DFT results

| compound | space group | functional | result |
|---|---|---|---|
| CaLaMg$_{4}$Pt$_{2}$ | Amm2 | r2SCAN | Drude plasma energy ħΩ_p 3.16 eV; r.m.s. Fermi speed 3.90 ×10⁵ m/s; interconnect figure of merit ρλ 21.3 ×10⁻¹⁶ Ω m²; lowest plasma frequency ω$_{p}$ 2.21 eV; largest principal plasma frequency 3.76 eV; ρλ along the most favorable axis 16.0 ×10⁻¹⁶ Ω m² |
| KSr2SbCl8 | P2/m | r2SCAN+rVV10 | minimum Sb–Cl interatomic distance 2.65 Å; minimum Sr–Cl interatomic distance 2.82 Å; minimum K–Cl interatomic distance 2.95 Å |
| SmAuAl | Pnma | r2SCAN | incompressibility 95 GPa |
| Ca5Pd2Ga | I4/mcm | r2SCAN | worst-axis resistivity scaling figure of merit ρ$_{0}$ × λ 55.8 ×10⁻¹⁶ Ω m² |
| CaYCuTe$_{2}$S | Cmcm | r2SCAN | EFG tensor eigenvalue V$_{zz}$ for Ca -0.66 ×10²¹ V/m²; Ca-site field-gradient asymmetry parameter 0.90; unsigned quadrupole coupling constant (QCC) of Ca 0.651 MHz; frequency of the uppermost Ca NQR line 0.127 MHz; EFG tensor eigenvalue V$_{zz}$ for Y 0.90 ×10²¹ V/m²; Y-site field-gradient asymmetry parameter 0.73 |
| Ti$_{3}$VMo | P2$_{1}$/m | r2SCAN | minimum V–Mo interatomic distance 2.55 Å; minimum Ti–Mo interatomic distance 2.64 Å |
| Cu$_{3}$TiO$_{4}$ | C2/m | r2SCAN+U | elastic stiffness constant C$_{46}$ -7.4 GPa |
| Ce$_{2}$NiGa$_{12}$ | P4/nbm | r2SCAN | Ce 5d partial density of states at the Fermi level per eV per Ce atom 0.29; Ce 4f partial density of states at the Fermi level per eV per Ce atom 0.71; Ni 3d partial density of states at the Fermi level per eV per Ni atom 0.21; Ga 4s partial density of states at the Fermi level per eV per Ga atom 0.041; Ga 4p partial density of states at the Fermi level per eV per Ga atom 0.14 |
| PbSe | P6$_{3}$/mmc | r2SCAN+rVV10 | average QTAIM atomic volume of Pb 26.6 Å³; average QTAIM atomic volume of Se 31.4 Å³ |
| Sc$_{2}$FeGeC | P4/mmm | r2SCAN | unscreened Drude plasma frequency ħω_p 2.85 eV; position of the lowest plasmon resonance 15.92 eV; solar-weighted absorptance of an optically thick sample 49 %; VLT (10 nm film) 30 %; absorptive part ε$_{2}$ of the interband dielectric function averaged from 800 to 2500 nm 29 |
| TlMn$_{2}$Se$_{4}$ | P2/m | r2SCAN+rVV10 | Mn-site μ$_{spin}$ magnitude (incl. SOC) 3.63 μ_B; net spin magnetic moment including spin–orbit interaction 7.00 μB per formula unit |
| NbF$_{5}$ | Pnma | r2SCAN+rVV10 | EFG tensor eigenvalue V$_{zz}$ for Nb -11.4 ×10²¹ V/m²; Nb-site field-gradient asymmetry parameter 0.34; unsigned quadrupole coupling constant (QCC) of Nb 88.0 MHz; frequency of the uppermost Nb NQR line 14.5 MHz |